DFT results

TASK predicts that interstitial H near the interface of SiO2 on the polar faces of 4H-SiC (7.0 Å into the 4H-SiC from interface 2, the C face, (000-1), of 4H-SiC against SiO2, bonded to 1 C + 1 Si at charge +1, bonded to 4 Si at charge -1) (remark: one site in one model; shallow levels aren't counted) has a q(EF = E_VBM), 4H-SiC of 1 e and a defect charge state with the Fermi level at the conduction band edge of 4H-SiC of -1 e. HSE06 hybrid DFT gives an interstitial H atom close to the interface between Al2O3 and 4H-SiC(0001) (3.7 Å into the amorphous Al2O3 from interface 1, the Si face, (0001), of 4H-SiC against Al2O3, bonded to 1 O at charge +1, bonded to 2 Al at charge -1) (remark: one site in one model; shallow levels aren't counted; its depth differs with its charge) a q(EF = E_VBM), 4H-SiC of 1 e and a defect charge state with the Fermi level at the conduction band edge of 4H-SiC of -1 e.